DFT results

Within r2SCAN, In4PAs3 in P-43m (+0.8% uniaxial strain along [111]) (remark: without LO-TO splitting) is found to have an ω_max(Γ) of 296 1/cm.